formula & symmetry & theory & shear modulus [GPa] & Young's modulus [GPa] & lab value \\
\hline
ScTa3O6 & P63/mcm & DFT (r2SCAN) & 129 & 315 & - \\
Sc$_2$Mg$_3$Ti$_2$B$_{12}$N & R3m & DFT (r2SCAN) & 161 & 377 & - \\
LaAg$_4$Zn$_4$In$_4$ & I4/mcm & DFT (r2SCAN) & 30 & 80 & - \\
NbO$_2$ & I4/mmm & r2SCAN+rVV10 & 36 & 100 & NbO2 (tetragonal, I41/a): shear modulus 97.7 GPa (298 K, Hill average from single-crystal constants, ultrasonic pulse) \\
Pd9Zn10 & Immm & DFT (r2SCAN) & 57 & 152 & - \\
Li$_2$BeGe & F$\bar{4}$3m & r2SCAN+rVV10 & 61 & 138 & - \\
Sr8Au3Si12 & Cmm2 & DFT (r2SCAN) & 44 & 106 & - \\
IrAlSi$_6$ & R$\bar{3}$ & DFT (r2SCAN) & 104 & 248 & - \\
TcRu$_5$B$_{12}$ & P$\bar{6}$2m & DFT-PBEsol & 211 & 519 & - \\
AgGaSi2P4 & I-4 & r2SCAN+rVV10 & 53 & 134 & - \\
CaLuB$_3$O$_7$ & Cmm2 & DFT (r2SCAN) & 125 & 310 & - \\
HfTi3N5 & C2/m & DFT (r2SCAN) & 169 & 415 & - \\
IrSn & P6/mmm & DFT (r2SCAN) & 86 & 222 & - \\
MgPt2Be2 & P42/mnm & DFT-PBEsol & 79 & 204 & - \\
HfZrSe2 & P-6m2 & r2SCAN+rVV10 & 83 & 206 & - \\
Li$_2$ZrN$_2$ & P$\bar{3}$m1 & DFT (r2SCAN) & 122 & 285 & - \\
Li$_4$NiPdCu$_2$H$_{12}$ & R$\bar{3}$m & DFT (r2SCAN) & 45 & 114 & - \\
Hf$_3$BeB$_5$ & P$\bar{6}$2m & DFT-PBEsol & 234 & 527 & - \\
Zr$_2$C & P4$_2$/mnm & DFT (r2SCAN) & 89 & 226 & - \\
Li$_{16}$Hf$_8$WMo$_7$O$_{48}$ & P1 & r2SCAN+U & 48 & 120 & - \\
In2GaAlSiTe4 & P1 & r2SCAN+rVV10 & 21 & 54 & - \\
HfAl4C4 & P63mc & DFT (r2SCAN) & 142 & 340 & - \\
Re$_2$IrAl$_3$Ge$_2$ & P4mm & DFT (r2SCAN) & 112 & 284 & - \\
CaLu2Mg2Ti3O12 & I41/acd & DFT (r2SCAN) & 71 & 184 & - \\
Zn$_5$Ga$_6$O$_{14}$ & P$\bar{1}$ & DFT (r2SCAN) & 80 & 209 & - \\
GaAlH$_4$SeSBrCl$_5$ & P1 & r2SCAN+rVV10 & 6 & 15 & - \\
LaZnO & R$\bar{3}$m & DFT (r2SCAN) & 28 & 74 & - \\
Si$_5$As$_2$ & Cmcm & DFT (r2SCAN) & 42 & 101 & - \\
K$_2$Mg$_3$Te$_4$ & P1 & r2SCAN+rVV10 & 10 & 26 & - \\
Ca4CoHf5Ti5TaO28 & P1 & r2SCAN+rVV10 & 91 & 231 & - \\
Co2Fe5S8 & P-42m & DFT (r2SCAN) & 23 & 59 & - \\
SnTa$_2$MoSe$_3$S$_3$ & P6$_3$ & DFT (r2SCAN) & 38 & 90 & - \\